r2SCAN+rVV10 predicts that SrPtBi (space group Pnma) has a principal EFG component Vzz at the Sr site of 0.73 ×10²¹ V/m², an electric field gradient asymmetry η at the strontium nucleus of 0.14, a Sr NQCC (absolute value) of 5.36 MHz, a max. NQR freq. (Sr) of 0.892 MHz, a principal EFG component Vzz at the Bi site of 20.3 ×10²¹ V/m² and an electric field gradient asymmetry η at the bismuth nucleus of 0.29. r2SCAN predicts that Al3Zn3Zr2 (space group #47) has a principal EFG component Vzz at the Zr site of -0.83 ×10²¹ V/m², an electric field gradient asymmetry η at the zirconium nucleus of 0.90, a Zr NQCC (absolute value) of 3.53 MHz and a max. NQR freq. (Zr) of 0.949 MHz. r2SCAN+U gives NaTl2Ni2F7 (space group I4/mmm) a principal EFG component Vzz at the Ni site of -1.93 ×10²¹ V/m², an electric field gradient asymmetry η at the nickel nucleus of 0.00, a Ni NQCC (absolute value) of 7.57 MHz and a max. NQR freq. (Ni) of 3.79 MHz. r2SCAN+U+rVV10 gives MnAg2CsCl6 (space group #2) a principal EFG component Vzz at the Mn site of 2.25 ×10²¹ V/m², an electric field gradient asymmetry η at the manganese nucleus of 0.41, a Mn NQCC (absolute value) of 18.0 MHz and a max. NQR freq. (Mn) of 5.22 MHz. r2SCAN gives Al4Ga2PdCa (space group #123) a principal EFG component Vzz at the Ca site of 1.33 ×10²¹ V/m², an electric field gradient asymmetry η at the calcium nucleus of 0.00, a Ca NQCC (absolute value) of 1.32 MHz, a max. NQR freq. (Ca) of 0.282 MHz, a principal EFG component Vzz at the Ga site of -0.42 ×10²¹ V/m² and an electric field gradient asymmetry η at the gallium nucleus of 0.00. r2SCAN predicts that Pb2As3O6Br (space group #11) has a principal EFG component Vzz at the Br site of -5.62 ×10²¹ V/m², an electric field gradient asymmetry η at the bromine nucleus of 0.09, a Br NQCC (absolute value) of 41.9 MHz and a max. NQR freq. (Br) of 21.0 MHz. r2SCAN+rVV10 predicts that BaYCuTe2Se (space group Cmcm) has a principal EFG component Vzz at the Se site of 10.1 ×10²¹ V/m² and an electric field gradient asymmetry η at the selenium nucleus of 0.58. r2SCAN predicts that Ti6Sb2N (space group #164) has a principal EFG component Vzz at the Ti site of -5.15 ×10²¹ V/m², an electric field gradient asymmetry η at the titanium nucleus of 0.91, a Ti NQCC (absolute value) of 30.7 MHz, a max. NQR freq. (Ti) of 6.00 MHz, a principal EFG component Vzz at the Sb site of 0.61 ×10²¹ V/m² and an electric field gradient asymmetry η at the antimony nucleus of 0.00. r2SCAN+rVV10 gives SnInAgSe3 (space group #63) a principal EFG component Vzz at the Ag site of -14.8 ×10²¹ V/m², an electric field gradient asymmetry η at the silver nucleus of 0.08, a principal EFG component Vzz at the In site of 11.4 ×10²¹ V/m², an electric field gradient asymmetry η at the indium nucleus of 0.11, an In NQCC (absolute value) of 213 MHz and a max. NQR freq. (In) of 35.5 MHz. r2SCAN+rVV10 gives LaCaBa2Se4 (space group #10) a principal EFG component Vzz at the Ca site of 0.40 ×10²¹ V/m², an electric field gradient asymmetry η at the calcium nucleus of 0.73, a Ca NQCC (absolute value) of 0.398 MHz, a max. NQR freq. (Ca) of 0.080 MHz, a principal EFG component Vzz at the La site of 2.59 ×10²¹ V/m² and an electric field gradient asymmetry η at the lanthanum nucleus of 0.49. r2SCAN predicts that MnRh3Al2 (space group P4/mmm) has a principal EFG component Vzz at the Mn site of 0.57 ×10²¹ V/m², an electric field gradient asymmetry η at the manganese nucleus of 0.00, a Mn NQCC (absolute value) of 4.56 MHz, a max. NQR freq. (Mn) of 1.37 MHz, a principal EFG component Vzz at the Al site of -0.17 ×10²¹ V/m² and an electric field gradient asymmetry η at the aluminum nucleus of 0.00. r2SCAN predicts that Zn4CuPt3Ba2 (space group #115) has a principal EFG component Vzz at the Ba site of 2.70 ×10²¹ V/m², an electric field gradient asymmetry η at the barium nucleus of 0.47, a Ba NQCC (absolute value) of 15.4 MHz, a max. NQR freq. (Ba) of 7.98 MHz, a principal EFG component Vzz at the Cu site of 5.54 ×10²¹ V/m² and an electric field gradient asymmetry η at the copper nucleus of 0.00. r2SCAN gives Rh2UB2C (space group #139) a principal EFG component Vzz at the C site of -2.45 ×10²¹ V/m² and an electric field gradient asymmetry η at the carbon nucleus of 0.12. r2SCAN predicts that BiPt8La3 (space group #160) has a principal EFG component Vzz at the Bi site of 23.1 ×10²¹ V/m², an electric field gradient asymmetry η at the bismuth nucleus of 0.00, a Bi NQCC (absolute value) of 236 MHz and a max. NQR freq. (Bi) of 39.3 MHz. r2SCAN gives Pt8LaSr3 (space group #160) a principal EFG component Vzz at the La site of 0.43 ×10²¹ V/m², an electric field gradient asymmetry η at the lanthanum nucleus of 0.00, a La NQCC (absolute value) of 2.12 MHz and a max. NQR freq. (La) of 0.454 MHz. r2SCAN predicts that Mg3Pd12Al (space group P4/mmm) has a principal EFG component Vzz at the Al site of -0.37 ×10²¹ V/m², an electric field gradient asymmetry η at the aluminum nucleus of 0.00, an Al NQCC (absolute value) of 1.30 MHz and a max. NQR freq. (Al) of 0.389 MHz. r2SCAN+rVV10 gives TcAg2TlCl8 (space group #2) a principal EFG component Vzz at the Tl site of 21.1 ×10²¹ V/m², an electric field gradient asymmetry η at the thallium nucleus of 0.91, a principal EFG component Vzz at the Ag site of -5.43 ×10²¹ V/m², an electric field gradient asymmetry η at the silver nucleus of 0.27, a principal EFG component Vzz at the Tc site of 3.25 ×10²¹ V/m² and an electric field gradient asymmetry η at the technetium nucleus of 0.20. r2SCAN+U predicts that Mn4Be3Si3O12Se (space group #218) has a principal EFG component Vzz at the Be site of -0.006 ×10²¹ V/m², an electric field gradient asymmetry η at the beryllium nucleus of 0.10, a Be NQCC (absolute value) of 0.0070 MHz, a max. NQR freq. (Be) of 0.0035 MHz, a principal EFG component Vzz at the Mn site of -0.194 ×10²¹ V/m² and an electric field gradient asymmetry η at the manganese nucleus of 0.05. r2SCAN+U predicts that Cu3Co4ZrO12 (space group Immm) has a principal EFG component Vzz at the Co site of -4.39 ×10²¹ V/m², an electric field gradient asymmetry η at the cobalt nucleus of 0.32, a Co NQCC (absolute value) of 44.5 MHz, a max. NQR freq. (Co) of 9.45 MHz, a principal EFG component Vzz at the Zr site of -4.85 ×10²¹ V/m² and an electric field gradient asymmetry η at the zirconium nucleus of 0.16. r2SCAN gives Cr6YP4 (space group #187) a principal EFG component Vzz at the Y site of -3.08 ×10²¹ V/m² and an electric field gradient asymmetry η at the yttrium nucleus of 0.15. r2SCAN predicts that TiZrSbAs (space group #187) has a principal EFG component Vzz at the Zr site of -1.74 ×10²¹ V/m², an electric field gradient asymmetry η at the zirconium nucleus of 0.00, a Zr NQCC (absolute value) of 7.39 MHz, a max. NQR freq. (Zr) of 2.22 MHz, a principal EFG component Vzz at the Ti site of -1.49 ×10²¹ V/m² and an electric field gradient asymmetry η at the titanium nucleus of 0.00. r2SCAN gives Sc2ZrN2 (space group R-3m) a principal EFG component Vzz at the Sc site of -0.13 ×10²¹ V/m², an electric field gradient asymmetry η at the scandium nucleus of 0.00, a Sc NQCC (absolute value) of 0.682 MHz, a max. NQR freq. (Sc) of 0.146 MHz, a principal EFG component Vzz at the Zr site of 0.00 ×10²¹ V/m² and a principal EFG component Vzz at the N site of 0.23 ×10²¹ V/m². r2SCAN predicts that Th2Cu3K3S7 (space group #63) has a principal EFG component Vzz at the Th site of 14.9 ×10²¹ V/m², an electric field gradient asymmetry η at the thorium nucleus of 0.50, a Th NQCC (absolute value) of 1117 MHz and a max. NQR freq. (Th) of 321 MHz. r2SCAN gives In2PdRh3Y2 (space group #156) a principal EFG component Vzz at the Pd site of -2.95 ×10²¹ V/m², an electric field gradient asymmetry η at the palladium nucleus of 0.00, a Pd NQCC (absolute value) of 47.1 MHz and a max. NQR freq. (Pd) of 14.1 MHz.